Relaxed structures from a DFT study of these cases:
- the reaction Li* + F* → Li vacancy + LiF(g) at a top Li atom (originally bonded to 5 F) on LiF(100)
- the reaction Li* + F* + 2 THF(g) → Li vacancy + LiF(THF)2(g) at a top Li atom (originally bonded to 5 F) on LiF(100)
- the etch reaction LiF(s) + 2 THF(g) → LiF(THF)2(g) of bulk LiF (Fm-3m)
- a top Li atom (originally bonded to 5 F) carrying 1 THF on LiF(100)

They can include metastable forms and reference structures, such as a clean host or a free molecule. Learned potentials proposed many of the starting structures, and made any amorphous part.

A molecule (C8FH16LiO2), relaxed in r2SCAN+rVV10:
28
C8FH16LiO2
Li -1.51 -0.286 0.476
F -2.124 -0.15 -1.052
O -0.778 1.395 1.142
C 0.47 1.696 0.498
C 0.085 2.093 -0.919
C -1.274 2.796 -0.729
C -1.693 2.423 0.7
H 1.097 0.806 0.564
H 0.96 2.518 1.036
H 0.836 2.73 -1.386
H -0.066 1.199 -1.523
H -1.193 3.879 -0.836
H -1.992 2.41 -1.448
H -1.612 3.271 1.388
H -2.697 2.005 0.755
O -0.39 -1.821 0.728
C 0.841 -2.027 1.433
C 1.939 -2.162 0.359
C 1.16 -2.132 -0.971
C -0.255 -2.482 -0.549
H 0.978 -1.178 2.104
H 0.758 -2.938 2.034
H 2.671 -1.356 0.419
H 2.477 -3.102 0.481
H 1.563 -2.823 -1.711
H 1.165 -1.13 -1.403
H -0.382 -3.562 -0.403
H -1.037 -2.072 -1.189

A molecule (C8FH16LiO2), relaxed in r2SCAN+rVV10:
28
C8FH16LiO2
Li 0.064 -0.663 -0.298
F 0.973 -0.507 1.074
O -1.774 -1.187 0.084
C -2.143 -0.349 1.202
C -1.7 -1.091 2.47
C -1.332 -2.503 1.968
C -1.916 -2.535 0.564
H -3.227 -0.196 1.17
H -1.638 0.608 1.068
H -0.823 -0.615 2.901
H -2.505 -1.114 3.205
H -0.248 -2.589 1.919
H -1.733 -3.298 2.597
H -2.982 -2.798 0.569
H -1.394 -3.19 -0.133
O 0.745 0.582 -1.648
C 2.185 0.442 -1.63
C 2.738 1.834 -1.963
C 1.541 2.782 -1.721
C 0.505 1.877 -1.068
H 2.476 0.117 -0.625
H 2.439 -0.323 -2.363
H 3.076 1.894 -2.997
H 3.584 2.074 -1.32
H 1.161 3.167 -2.667
H 1.797 3.63 -1.087
H 0.659 1.805 0.017
H -0.528 2.146 -1.286
